DFT results

Calculations on a substitutional P impurity at the Bi site (P_Bi) in Hf6VBi2 [P31m, No. 157] (1 in 6) with HSE yield a substitution energy of -1.69 eV.
Calculations on L21 ScPd2Ga with PBEsol+DMFT yield a largest long-lived d-shell local moment in the paramagnetic state of 0.000 μ_B and a largest equal-time local magnetic moment of any d shell of 0.749 μ_B.
Calculations on Ni2Cu3Al5 [Cm, No. 8] with HISS yield a calculated bandgap energy of 0.00 eV.
With r2SCAN+D3(BJ), we obtain for a neutral vacant Hf site (VHf) (site 2 of 4) in Hf4ZrSe5Te5 [P3m1, No. 156] (45-atom cell) a mean outward NN displacement Δr around the defect of 0.373 Å and a largest host-atom relaxation distance of 0.834 Å.